Simulation summary

With r2SCAN, we obtain for ZnPdF5 (C2/c) an effective hole mass mh parallel to [101] of 0.30 m₀, an effective mass of holes in the b direction of 21 m₀ and an effective hole mass mh parallel to [101̄] of 27 m₀.
Calculations on BaAgO₂ (P4/mmm) with r2SCAN yield a bare conduction-electron plasma energy Ep of 4.29 eV, a minimum unscreened plasma energy over polarizations of 0.41 eV, an energy of the lowest-lying plasmon of 2.37 eV, an onset of interband transitions of 1.44 eV, an optical transparency window width ΔE above the plasmon of 0.00 eV and a solar absorptance of an opaque sample of 55 %.
With r²SCAN+U, we obtain for Li₄CuV₅O₁₅Cl (P4) a magnetization M of 0.04 Bohr magnetons per atom.
With r2SCAN, we obtain for SrAu₄Cd₂ (I4/mmm) a principal EFG component Vzz at the Sr site of -0.25 ×10²¹ V/m², a Sr-site field-gradient asymmetry parameter of 0.00, a size of the Sr NMR quadrupolar coupling CQ of 1.88 MHz, a highest zero-field quadrupole resonance frequency of the Sr nuclei of 0.313 MHz, a principal EFG component Vzz at the Cd site of -1.08 ×10²¹ V/m² and a Cd-site field-gradient asymmetry parameter of 0.00.
With r2SCAN, we obtain for Co₃Ni₇ (Amm2) an unscreened plasma frequency of 6.38 eV, a Fermi-surface rms average of vF of 4.44 ×10⁵ m/s, a ρ·λ of 7.69 ×10⁻¹⁶ Ω m², a smallest intraband plasma frequency of 6.27 eV, a ħω_p (max) of 6.54 eV and a resistivity–mean free path product along the best axis of 6.72 ×10⁻¹⁶ Ω m².
With r2SCAN, we obtain for Fr₃WH₇ (Fmm2) a B/G ratio of 2.30, a longitudinal sound velocity of 2.24 km s⁻¹, a shear-wave speed cs of 1.18 km s⁻¹, an average sound velocity of 1.31 km s⁻¹, a Debye characteristic temperature of 144 K and a κph,min of 0.35 W m-1 K-1.
Calculations on Cd₂FeGeO₄ (P1) with r²SCAN+U yield an energy above the convex hull of 158 meV atom⁻¹ and a density of 6.31 g cm⁻³.
With r2SCAN, we obtain for LiZnAsO₄ (R3) an O 2p electron count per atom (filled states) of 5.1 and an O 2p-band center vs. VBM (occupied states) of -2.27 eV.